Calculated properties

| crystal | space group | case | method | result |
|---|---|---|---|---|
| Na3B20 | Cmmm | neutral B vacancy (site 2 of 6), 46-atom cell | r2SCAN meta-GGA | mean outward shift of the defect site's first shell of neighbours 0.078 Å; largest shift of a host atom 0.154 Å |
| Au3Ag7Sn | P3m1 | neutral Ag-on-Au antisite, 33-atom cell | HSE06 hybrid DFT | density of states within about 0.4 eV of the Fermi level 0.239 states/eV per atom |
| Cu2 O3 | Fdd2, no. 43 | (110) facet, film thickness 11.2 Å | HSE06 hybrid DFT | calculated smallest direct gap 0.919 eV |
| Al2 Ga2 In1 P5 | I4̄m2, no. 119 | - | DFT (PBEsol) | shear modulus (Hill average) 44.68 GPa; Young's modulus (Hill average) 113.4 GPa; elastic constant C11 149.8 GPa; elastic constant C12 33.41 GPa |